{"formula": "γ-germanium nitride", "case": "10 GPa", "xc": "HSE06", "computed bandgap energy [eV]": 3.59}
{"formula": "BeAg2GeO4", "sg": "No. 82", "xc": "r2SCAN", "computed bandgap energy [eV]": 1.04}
{"formula": "Nb3Ti2Mo", "sg": "No. 38", "xc": "r2SCAN+D3(BJ)", "computed bandgap energy [eV]": 0.00}
{"formula": "BeLi2Br4", "sg": "No. 121", "xc": "HSE06", "computed bandgap energy [eV]": 6.30}